According to r2SCAN, Hg substituting for In (site 1 of 2) in PtPd12In3 [P4/mmm] (1 in 6) has an electronic density of states near the Fermi level (within about 0.4 eV) of 0.925 states/eV per atom. According to r2SCAN+SOC, the (100) surface plane of tetragonal Ge2LaMgRh [No. 119] (10.4 Å thick film) (remark: doubtful: it includes the strain energy of another functional's geometry) has a surface energy of 1.4 J/m^2. At the r2SCAN+rVV10 level, tetragonal GaNi5Se2 [No. 139] shows an electronic density of states near the Fermi level (within about 0.2 eV) of 0.508 states/eV per atom. At the r2SCAN+D3(BJ)-ATM level, Ag substituting for Au in antiperovskite Rb3AuO [Pm-3m] (1 in 7) shows a calculated largest eigenvalue gap in the neighborhood of the Fermi level of 0.300 eV and a calculated E_LUMO − E_HOMO of 0.300 eV. According to PBEsol, the (111) surface plane of L12 Rh3Ti (13.2 Å thick film) has a surface energy of 2.5 J/m^2. At the MACE-MPA-0 (machine-learned potential) level, a neutral O interstitial defect in orthorhombic AsMgRu [No. 62] (24-atom cell, μi = μi(pure element)) shows a formation energy E_f of -1.7 eV. According to PET-OMat-S (machine-learned potential), tetragonal Fe4NiPt5 [No. 123] has an elastic constant C44 of 166.8 GPa, a Hill-averaged Poisson ratio of 0.276, a longitudinal sound speed in the polycrystalline material of 5.191 km/s, an aggregate shear-wave velocity VS of 2.887 km/s and a θD from elastic constants of 406.7 K. At the PBEsol level, rhombohedral Mo3Ti4 [No. 166] shows an electronic density of states near the Fermi level (within about 0.2 eV) of 1.654 states/eV per atom, an isotropic shear modulus μ (Hill approximation) of 41.25 GPa, an E_Hill of 114.8 GPa, an elastic constant C11 of 233.9 GPa, an elastic constant C12 of 160.5 GPa and an elastic constant C13 of 147.9 GPa. At the r2SCAN level, a Pb-on-Ti substitution (next to 3 C and 1 N) in monoclinic C3N2Ti8 [No. 12] (on 1 of 16 sublattice sites) shows an electronic density of states near the Fermi level (within about 0.4 eV) of 0.514 states/eV per atom. According to r2SCAN+rVV10, rhombohedral Ag2Cu4Ni [No. 160] has an electronic density of states near the Fermi level (within about 0.2 eV) of 0.438 states/eV per atom. According to r2SCAN, monoclinic CdGa2La2Zn2 [No. 12] has an electronic density of states near the Fermi level (within about 0.4 eV) of 0.534 states/eV per atom, an isotropic shear modulus μ (Hill approximation) of 32.18 GPa, an E_Hill of 82.59 GPa, a La2Zn3Ga2–La2Cd3Ga2 mixing energy (C2/m endmembers as reference) of -26.11 meV per atom, a Hill-averaged Poisson ratio of 0.283 and a longitudinal sound speed in the polycrystalline material of 3.909 km/s. At the DD-PBE0 level, cubic AlAuLiSc [No. 216] shows a calculated largest eigenvalue gap in the neighborhood of the Fermi level of 0.528 eV and a calculated E_LUMO − E_HOMO of 0.528 eV. At the LDA level, a 2D sheet of trigonal Al2Br3P3Si2 [No. 157] (3-layer) shows a calculated minimum direct energy gap of 2.136 eV. According to PBEsol, a neutral O vacancy (next to 2 Cr and 1 Zr) in orthorhombic Cr2O8TaZr [No. 65] (24-atom simulation cell) has an electronic density of states near the Fermi level (within about 0.4 eV) of 0.173 states/eV per atom, a spin polarization around the Fermi energy of 98.10 %, a total spin moment ms of the cell of 12 μB and a maximum atom-resolved spin moment of 2.395 μB. At the r2SCAN level, an Au-on-Cu substitution (site 1 of 2) in triclinic Cu3Nb2O8 [No. 2] (on 1 of 6 sublattice sites) (remark: not the ground state) shows a unit cell dimension a of 5.280 Å, a lattice parameter b of 5.475 Å, a cell parameter along the c axis of 6.061 Å, a doped-site bond distance d_avg, averaged over the 4 nearest neighbours of 1.986 Å and a ΔV_atom/V_atom of 3.329 %. At the HSE06 level, neutral antisite La on the In sublattice (site 1 of 2) in rhombohedral Br6CsIn2La [No. 146] (40-atom cell, μi = μi(pure element)) (remark: doubtful: it includes the strain energy of another functional's geometry) shows a formation energy E_f of -0.7 eV.